Computed values

crystal  theory  remark  result
isolated Ru adatom at the B-type step (triangular microfacet) on Au(111)  transition-state theory on r²SCAN+rVV10  this method missed its lab check on barriers; the adatom is metastable, as it's lower once it enters or rearranges the surface; only a scale, as the barrier is under 3 kT  rate per path of hopping on the terrace (250 °C) 1.8e+11 s⁻¹; rate per path of hopping on the terrace (400 °C) 3.2e+11 s⁻¹
isolated Pt adatom at the B-type step (triangular microfacet) on Pd(111)  transition-state theory on r²SCAN+rVV10 with PBEsol's prefactor  this method missed its lab check on barriers; the adatom is metastable, as it's lower once it enters or rearranges the surface; the slab's magnetism may be an artefact  rate per path of hopping on the terrace (25 °C) 2.3e+09 s⁻¹; rate per path of hopping on the terrace (100 °C) 8.6e+09 s⁻¹; rate per path of hopping on the terrace (250 °C) 3.9e+10 s⁻¹
single Pd adatom at a close-packed step of Al(100)  transition-state theory on PBEsol with r²SCAN+rVV10's prefactor  the same calculation in r2SCAN+rVV10 missed its lab check on barriers  rate per path of hopping on the terrace (25 °C) 5.3e-09 s⁻¹; rate per path of hopping on the terrace (100 °C) 7.9e-05 s⁻¹; rate per path of hopping on the terrace (250 °C) 4.6 s⁻¹; rate per path of hopping on the terrace (400 °C) 2000 s⁻¹